crystal	system	theory	remark	log10 of the first-order rate constant for molecular desorption in s⁻¹ at 150 °C	log10 of the first-order rate constant for molecular desorption in s⁻¹ at 250 °C	log10 of the first-order rate constant for molecular desorption in s⁻¹ at 350 °C	log10 of the first-order rate constant for molecular desorption in s⁻¹ at 450 °C
amorphous SiO2 with 4.1 OH per nm²	H2 adsorbed on a full inhibitor layer of trimethoxy(phenyl)silane (bound by SiPh(OMe)3 + H* → SiC8H11O2* + CH4O; 2.1 per nm²), 1.45 nm² cell	transition-state theory on ωB97M-V//r2SCAN+rVV10	r2SCAN+rVV10 missed its lab check on layers' densities and losses; one patch of a glass that a learned potential made; the slab has a lower form	12.4	12.3	12.3	12.2